First-principles data

tetragonal P4mm KNbO3(001) slab between two TiN(001) contacts held at the same potential, 16 cation planes thick, ending in NbO2 below and KO above, rock-salt TiN strained to fit the film, started as one domain, polarized toward the top interface, polarity named as it started by PBEsol on r²SCAN+rVV10 geometries (remark: not checked against measurements; the electrode is strained by up to 6.0%; the film split into two opposed domains, so its polarization and field are only means; carriers spilled into the film in r2SCAN+rVV10, so barriers and fields reflect a pinned band edge, not the interface; rough, as the potential in the film isn't linear) → out-of-plane electric field E_film (negative if opposed to the polarization P) -1.0 MV/cm
(0001)-oriented wurtzite Zn0.67Mg0.33O between short-circuited aluminum-terminated IrAl(001) electrodes, t = 8 cation planes, ordered alloy with the scarcer cation in zigzag chains, IrAl (CsCl structure) with in-plane lattice set to the film's, uniformly polarized by RPBE on r²SCAN+rVV10 geometries (remark: not checked against measurements; the electrode is strained by up to 6.2%; an interface reacted; a band edge is near the Fermi level in r2SCAN+rVV10, so carriers may spill into the film) → out-of-plane electric field E_film (negative if opposed to the polarization P) 3.2 MV/cm
orthorhombic (Pca2_1) Hf0.5Zr0.5O2(001) ferroelectric capacitor with Ti-terminated TiN(111) electrodes at zero bias, 8 cation planes thick, ordered alloy, rock-salt TiN strained to fit the film, abrupt single-domain model, polarization counted from cubic fluorite, with Y in place of all the outermost cations and 1/2 O removed for each outermost cation at its top interface, polarized toward the top interface by PBEsol on r²SCAN+rVV10 geometries (remark: not checked against measurements) → out-of-plane electric field E_film (negative if opposed to the polarization P) -1.3 MV/cm
capacitor stack at 0 V (film: wurtzite Al0.75Y0.25N (0001), both electrodes: Zr (0001)), 8 cation monolayers, zigzag-chain minority-cation order, hcp Zr epitaxially strained to the film, single-domain state by r²SCAN+rVV10 (remark: not checked against measurements; an interface reacted; a band edge is near the Fermi level in r2SCAN+rVV10, so carriers may spill into the film) → out-of-plane electric field E_film (negative if opposed to the polarization P) 6.8 MV/cm
short-circuited Ru(0001)/Pca2_1-HfO2(111)/Ru(0001) heterostructure, 6 cation planes thick, hcp Ru strained to fit the film, abrupt single-domain model, polarization counted from cubic fluorite, with 1/2 O added and 1/2 H added for each outermost cation at its top interface, polarized away from the top interface by TASK on r²SCAN+rVV10 geometries (remark: not checked against measurements) → out-of-plane electric field E_film (negative if opposed to the polarization P) -1.8 MV/cm
a shorted capacitor of polar (Pca21) ZrO2 (001) between Mo(110) electrodes, 8 cation planes thick, bcc Mo strained to fit the film, abrupt single-domain model, polarization counted from cubic fluorite, with 1/2 O removed and 1/2 F added for each outermost cation at its top interface, polarized away from the top interface by LDA on r²SCAN+rVV10 geometries (remark: not checked against measurements) → out-of-plane electric field E_film (negative if opposed to the polarization P) 0.1 MV/cm
short-circuited W(110)/Pca2_1-Hf0.5Zr0.5O2(001)/W(110) heterostructure, up-polarized monodomain film of 8 cation planes, chemically ordered, abrupt contacts, mismatch taken up by straining the bcc W, cubic fluorite as the zero of P, top contact with a complete Al layer replacing the outermost cations and 1/2 O missing per cation replaced by TASK on r²SCAN+rVV10 geometries (remark: not checked against measurements) → out-of-plane electric field E_film (negative if opposed to the polarization P) 0.3 MV/cm
(0001)-oriented wurtzite Zn0.67Mg0.33O between short-circuited zirconium-terminated ZrN(111) electrodes, thickness: 8 cation planes, alloy ordering: zigzag chains of the minority cation, electrodes: B1 ZrN strained to the film, domain state: single by LDA on r²SCAN+rVV10 geometries (remark: not checked against measurements; an interface reacted; carriers spilled into the film in r2SCAN+rVV10, so barriers and fields reflect a pinned band edge, not the interface) → out-of-plane electric field E_film (negative if opposed to the polarization P) -3.3 MV/cm
w-Ga0.67Sc0.33N(0001) capacitor (Rh(111) electrodes, shorted, V = 0), film: 8 cation layers, single domain, alloy ordering: zigzag minority-cation chains, electrodes: FCC Rh strained to film, interfaces: abrupt by RPBE on r²SCAN+rVV10 geometries (remark: not checked against measurements) → out-of-plane electric field E_film (negative if opposed to the polarization P) 1.5 MV/cm
orthorhombic (Pca2_1) Hf0.5Zr0.5O2(001) ferroelectric capacitor with Ta-terminated TaN(111) electrodes at zero bias, 8 cation planes thick, ordered alloy, rock-salt TaN strained to fit the film, abrupt single-domain model, polarization counted from cubic fluorite, with 1/2 O removed and 1/2 N added for each outermost cation at its top interface, polarized toward the top interface by LDA on r²SCAN+rVV10 geometries (remark: not checked against measurements; an electrode reconstructed; a band edge is near the Fermi level in r2SCAN+rVV10, so carriers may spill into the film) → out-of-plane electric field E_film (negative if opposed to the polarization P) -3.1 MV/cm
a shorted capacitor of polar (Pca21) Hf0.5Zr0.5O2 (001) between Mo(110) electrodes, 8 cation planes thick, ordered alloy, bcc Mo strained to fit the film, abrupt single-domain model, polarization counted from cubic fluorite, with Mo in place of all the outermost cations and 1 O added for each outermost cation at its top interface, polarized away from the top interface by r²SCAN+rVV10 (remark: not checked against measurements; sensitive to spin; the film became distorted at an interface) → out-of-plane electric field E_film (negative if opposed to the polarization P) -7.3 MV/cm
short-circuited Ru(0001)/Pca2_1-Hf0.5Zr0.5O2(111)/Ru(0001) heterostructure, film of 6 cation layers, cation-ordered alloy, lattice-matched hcp Ru, sharp interfaces and one domain, cubic fluorite as the P = 0 reference, first metal plane of the top electrode made of Ta, P down, away from the top interface by RPBE on r²SCAN+rVV10 geometries (remark: not checked against measurements; an electrode reconstructed) → out-of-plane electric field E_film (negative if opposed to the polarization P) 4.8 MV/cm